The (010) face of GaAl3Sb3As in Pmn2_1, #31 was studied in r²SCAN+rVV10, where its surface formation energy equals 0.7 J/m2.
The (10-10) surface of Ra3H in P6322 was studied in r2SCAN, where its r2SCAN E_ads(N2, molecular) equals -2.09 eV.
KGaHf2O6 in Cmcm, #63 was studied in HSE06, where its theoretical bandgap energy equals 5.6 eV.
Within r²SCAN+rVV10, HgAl2SiAs4 in I-4, #82 is found to have a theoretical minimum vertical gap between the valence and conduction bands of 1.12 eV.
Within r2SCAN, Pt2Al2Si in P-3m1, #164 is found to have a volume of 16 Å3/atom.
Within DD-RSH-CAM with spin-orbit coupling, Ac2MgHfS6 in P2_1/c, #14 is found to have a theoretical bandgap energy of 3.3 eV.
Within r²SCAN+rVV10, Ba2BiInS5 in Pnma is found to have a magnetic moment of 0.0 μB per atom.
Ta5C3N3 in P-31m, #162 was studied in r2SCAN, where its magnetic moment equals 0.0 μB per atom.
Au3Sn in P63/mmc was studied in r²SCAN+rVV10, where its volume equals 19 Å3/atom.
Within r²SCAN+U+rVV10, CuCrO4 in Imma, #74 is found to have a volume of 12 Å3/atom.
Tl2S in P6_3/mmc, #194 was studied in r²SCAN+rVV10, where its rigidity modulus equals 9 GPa and its Young's modulus (Y) equals 25 GPa.
Within r²SCANh, Mg11RuW12O48 in P2, #3 (spin-paired calculation) is found to have a theoretical bandgap energy of 1.9 eV.
The (001) face of SrSnTe2 in Pm, #6 was studied in r2SCAN, where its surface formation energy equals 0.3 J/m2.
Within HSE06, irarsite (IrAsS) in P213 is found to have a theoretical minimum vertical gap between the valence and conduction bands of 2.91 eV.
LiPdCuSn in F-43m, #216 was studied in r²SCAN+rVV10, where its heat of formation equals -0.4 eV atom⁻¹.
Within r2SCAN, Y2Fe3Si6 in P-3m1, #164 is found to have a maximum local magnetic moment of 1.46 Bohr magnetons, a μ0M of 0.00 T, a magnitude of the spin polarization at the Fermi level of 0.00 % and an energy of the lowest non-ferromagnetic order relative to the ferromagnetic state of -12 meV per magnetic atom.